DFT results

| Crystal | Symmetry | Case | experiment | Functional | Remark | Result |
|---|---|---|---|---|---|---|
| orthorhombic antiperovskite Ca3SiO | #62 | (010) plane strained biaxially by +0.5% | - | r²SCAN | - | total energy per atom referenced to zero strain 0.391 meV/atom; mean in-plane stress (negative in compression) 0.744 GPa |
| C4H6Cl10Si4 | #2 | at a pressure of 2 GPa | - | DD-RSH-CAM | - | calculated VBM–CBM gap 8.15 eV |
| nickel copper antimonide Ni2CuSb | #123 | - | - | PET-OMat-S (machine-learned potential) | - | Hill-averaged shear modulus G_H 46.48 GPa; E_Hill 126.1 GPa; elastic stiffness c11 214.3 GPa; elastic stiffness c12 93.74 GPa; elastic stiffness c13 127.7 GPa; elastic stiffness c33 188.0 GPa |
| W2IrRh3Al2 intermetallic | #38 | - | - | AM05 | - | density of states within about 0.4 eV of the Fermi energy 0.361 states/eV per atom |
| zinc oxide ZnO | #156 | (0001) plane strained biaxially by +1.2% | unstrained ZnO (adamantine, P63mc): band gap = 3.3 eV (300 K) | r²SCAN | - | calculated VBM–CBM gap 1.18 eV |
| barium indium oxide BaIn2O4 | #11 | (100) plane strained biaxially by -1.6% | - | SevenNet-0 (machine-learned potential) | - | total energy per atom referenced to zero strain 4.796 meV/atom; mean in-plane stress (negative in compression) -3.016 GPa |
| barium strontium bromide Ba2SrBr6 | #189 | - | - | GGA-PBEsol | without LO-TO splitting | highest phonon wavenumber at q = 0 (without LO–TO splitting) 144 cm^-1 |
| AuGe4BiSb4 | P2 | at 3 GPa | - | optPBE-vdW | - | density of states within about 0.2 eV of the Fermi energy 0.496 states/eV per atom |
| Cu2CoSn intermetallic | #160 | at a pressure of 2.5 GPa | - | r²SCAN | - | magnetic moment per atom 0.42 μB/atom |
| Ti3VCrN5 | R3m | - | - | WC | doubtful: it includes the strain energy of another functional's geometry | formation energy from the elements -1.74 eV atom⁻¹ |
| magnesium beryllium selenide MgBe3Se4 | #215 | (001) plane strained biaxially by -1.5% | - | HSE06+BSE | - | 589 nm refractive index with excitonic contributions included 2.583 |
| Ag | #229 | uniaxially strained by +2.4% along [001] | - | HSE12s | - | density of states within about 0.2 eV of the Fermi energy 0.243 states/eV per atom; average v_F 16.03 10⁵ m/s |
| Ti4MoGeSi2 | Imm2 | -1.2% biaxial strain in the (001) plane | - | r2SCAN+SOC | - | calculated VBM–CBM gap 0.00 eV |
| SrPd2Si2 | P4/nmm | - | - | r²SCAN | - | volume 18.5 Å^3/atom |
| CoAu6Al intermetallic | #123 | - | - | r²SCAN | not the ground state | magnetic moment per atom 0.00 μB/atom |
| VBAsO | #129 | - | - | PBEsol+SOC | - | magnetic moment per atom 0.66 μB/atom |